With r²SCAN+rVV10, we obtain for BaPuCl₄ (space group C2/c) a Nv at 300 K of 2.3e+21 per cm³ and an energy offset ΔE to the next same-spin valence band of 0.00 eV.

Calculations on Ni2Ta9Se6 (space group P-62m) with r2SCAN meta-GGA yield a minimum nickel–tantalum bond distance d_min of 2.49 angstrom and a minimum tantalum–selenium bond distance d_min of 2.52 angstrom.

With r2SCAN meta-GGA, we obtain for Rb₃BaMg₂F₉ (space group P-3m1) a Mg NQCC (absolute value) of 0.815 MHz and a highest-frequency Mg NQR line of 0.244 MHz.

Calculations on C₆H₁₆Cl₆HfN₂S₂ (space group P2₁/c) with r²SCAN+rVV10 yield a formation energy per atom of -0.6 eV per atom.